Task: estimate the r²SCAN+rVV10 result for monoclinic OsCuTlCl6 (#5).
Answer: EFG V_zz (Os) -28.1 ×10²¹ V/m², asymmetry parameter η of the Os EFG tensor 0.01, magnitude of e²qQ/h at the Os site 584 MHz and position of the highest-frequency peak in the osmium NQR spectrum 292 MHz

Task: estimate the r²SCAN result for tetragonal Sn2AuIrLa (#129).
Answer: magnitude of e²qQ/h at the Au site 110 MHz and position of the highest-frequency peak in the gold NQR spectrum 55.0 MHz

Q: What does r²SCAN give for Na4Al3Si3O12 (P-43n)?
A: The magnetic moment is 0.00 Bohr magnetons per atom.

Task: estimate the r²SCAN with spin–orbit coupling result for triclinic PtNi7Co4 (#2).
Answer: magnetic anisotropy constant K 0.18 MJ/m³, magnetocrystalline energy 0.014 meV per magnetic atom, μ₀H_a 0.39 T, magnetic hardness parameter 0.41 and upper bound on (BH)_max 236 kJ/m³